Simulation summary

| crystal | case | method | remark | result |
|---|---|---|---|---|
| amorphous SiO$_2$ film surface with an areal OH density of 4.1/nm² | reaction O-H* + Mo(NtBu)2(NMe2)2 → O-Mo(NtBu)2(NMe2)* + HNMe2 (Mo(NtBu)2(NMe2)2 = bis(tert-butylimido)bis(dimethylamido)molybdenum), lateral cell area 1.45 nm², under 10 Pa of gas | transition-state theory on ωB97M-V//r2SCAN+rVV10 | r2SCAN+rVV10 missed its lab check on sticking probabilities; an upper limit; no saddle was found; one patch of a glass that a learned potential made; the slab has a lower form | log10 of the site-normalized net reaction rate in s⁻¹ at 150 °C, with competing channels neglected 4.2; log10 of the site-normalized net reaction rate in s⁻¹ at 250 °C, with competing channels neglected 4.1; log10 of the site-normalized net reaction rate in s⁻¹ at 350 °C, with competing channels neglected 4.1; log10 of the site-normalized net reaction rate in s⁻¹ at 450 °C, with competing channels neglected 4.0 |
| gas-phase reaction Ru(C2H5)Cp(CO) + Si(OH)(CH3)(OSiH3)2 → RuH(OSi(CH3)(OSiH3)2)(C2H5)Cp(CO) | second reactant: a molecular model of a silanol beside a methyl; surface modeled: a low-k organosilicate | ωB97X-D3(BJ) | a species has a lower, rearranged form | internuclear distance R(H-O) of the ruptured bond in the reaction product 2.32 Å; product Mayer bond order for the broken hydrogen–oxygen bond 0.00; d(Ru–H) of the new bond in the product 1.58 Å; BO_Mayer(Ru–H) of the new bond in the product 0.77; d(Ru–O) of the new bond in the product 2.05 Å; BO_Mayer(Ru–O) of the new bond in the product 0.59 |
| Rh_2/ML-MoSe$_2$ (ML = monolayer) | adsorbed without reacting with the surface | r2SCAN+rVV10 | this method missed its lab check; rests on an intact structure that is metastable against reacting with the surface | energy of the heaped or upright form less the flat-lying form 1.33 eV |
| gas-phase reaction Al(CH3CH(CH2)CH3)2(N(CH3)2) → AlH(CH3CH(CH2)CH3)(N(CH3)2) + CH3C(CH2)CH3 | - | ωB97M(2)//PBE0-D3(BJ) | the same calculation in ωB97M-V missed its lab check | Δ$_r$H(298 K) 103.4 kJ/mol |